We ran SG4 on the (110) surface of Pd2Au8Ag (C2/m) (7.8 Å film) (remark: doubtful: it includes the strain energy of another functional's geometry) and found that its γ_surf is 1.5 J m⁻².

We ran PBEsol on the (1 0 1) surface of Zr4NiAg (P4/mcc, tetragonal) (8.2 Å film) and found that its γ_surf is 1.7 J m⁻².

When the (110) surface of V3Mn (Fm-3m) (4.1 Å film) is calculated with MACE-MPA-0 (machine-learned potential), the γ_surf is 2.4 J m⁻².

When the (11-20) surface of Ba2SrAg (R3m) (9.0 Å film) is calculated with PET-MAD-S 1.6 (machine-learned potential), the γ_surf is 0.4 J m⁻².